When a bilayer of GaSe-type In2SSe (S-In-In-Se from the bottom) on GaSe-type In2SSe (Se-In-In-S from the bottom) sliding from AbbA BaaB to AbbA CbbC stacking (sites lettered from the bottom, anions in capitals) is calculated with r2SCAN+rVV10 (remark: not checked against measurements), the unit-cell parameter frozen at the single-layer value is 3.930 Å, the magnitude of the electrostatic potential step across a lone GaSe-type In2SSe layer on this lattice is 0.173 V, the interlayer binding energy (in AbbA BaaB stacking) is 15.31 meV/Å², the sliding barrier out of AbbA BaaB stacking is 24.75 meV per unit cell, the sliding barrier per area (out of AbbA BaaB stacking) is 1.851 meV/Å² and the sliding barrier out of AbbA CbbC stacking is 19.04 meV per unit cell.
We ran LDA on a bilayer of MoSSe (S-Mo-Se from the bottom) on MoSSe (Se-Mo-S from the bottom) sliding from AbA BcB to AbA CaC stacking (at -2% biaxial strain, sites lettered from the bottom, anions in capitals) (remark: not checked against measurements) and found that its in-plane lattice constant held at that of the equally strained single layer is 3.118 Å, its change in the electrostatic potential step (top vacuum minus bottom vacuum) is 186.4 mV, its 2D ferroelectric polarization (half the magnitude of the out-of-plane dipole change per area on switching) is 0.825 pC/m, its barrier height along the sliding path is 19.72 meV per unit cell, its barrier height per unit area along the sliding path is 2.343 meV Å⁻² and its ideal interlayer shear strength is 668 MPa.
We ran rev-vdW-DF2 on the SnSSe-on-ZrS2 bilayer, with the SnSSe layer ordered S-Sn-Se upward, going from AbC AbC to AbC BcA stacking by sliding (sites lettered from the bottom, anions in capitals, strained to a common lattice) (remark: not checked against measurements) and found that its in-plane lattice constant is 3.706 Å, its change in the electrostatic potential step (top vacuum minus bottom vacuum) is -6.1 mV and its 2D ferroelectric polarization (half the magnitude of the out-of-plane dipole change per area on switching) is 0.027 pC/m.
We ran r2SCAN+rVV10 on a bilayer of GaSe-type Ga2SSe (Se-Ga-Ga-S from the bottom) on GaSe sliding from AbbA BaaB to AbbA CbbC stacking (sites lettered from the bottom, anions in capitals, strained to a common lattice) (remark: not checked against measurements) and found that its in-plane lattice constant is 3.706 Å, its ε_biax(GaSe layer) is -1.19 %, its biaxial strain of the GaSe-type Ga2SSe (Se-Ga-Ga-S from the bottom) layer is 1.15 %, its magnitude of the electrostatic potential step across a lone GaSe-type Ga2SSe layer on this lattice is 0.219 V, its change in the electrostatic potential step (top vacuum minus bottom vacuum) is 0.2 mV and its 2D ferroelectric polarization (half the magnitude of the out-of-plane dipole change per area on switching) is 0.001 pC/m.